SnSiO4 (I41md) by DFT (LDA) (remark: doubtful: the cell and its end members may not have kept one structure) -> energy of mixing from SnO2 and SiO2 in the P42/mnm structure 132.5 meV/atom